DFT results

rev-vdW-DF2 run on trigonal As2 Pd3 S6 (space group P-3m1) finished: net moment = 0.0 μB/atom
r²SCAN run on Ir2O3 (space group Pm) (remark: the magnetic order is undecided) finished: net moment = 0.0 μB/atom
r²SCAN run on Y7B3 (space group P63mc) finished: net moment = 0.2 μB/atom
r²SCAN run on orthorhombic Mn-Co-Pt compound Mn3Co4Pt (space group Amm2) finished: net moment = 1.3 μB/atom
r²SCAN run on orthorhombic Ge1 Nb1 O6 Sc1 (space group Pbcn) finished: net moment = 0.0 μB/atom
r2SCAN+U run on monoclinic copper nickel oxide CuNiO2 (space group C2/m) finished: net moment = 0.0 μB/atom
r²SCAN run on cubic Be6 N1 P3 (space group Ia-3) finished: net moment = 0.0 μB/atom
r²SCAN run on Sr3CaRu2H12 (space group P-4m2) finished: net moment = 0.0 μB/atom
r²SCAN run on monoclinic Sc-V-Fe compound Sc3VFe5 (space group C2/c) finished: net moment = 0.7 μB/atom
r²SCAN run on rhombohedral Zr-Ta-Os-Zn compound Zr2Ta2Os3Zn (space group R-3m) finished: net moment = 0.0 μB/atom
r²SCAN run on orthorhombic Al3 F7 O1 (space group Pmn21) finished: net moment = 0.0 μB/atom
r2SCAN+rVV10 run on RbBeSb (space group Pnma) finished: net moment = 0.0 μB/atom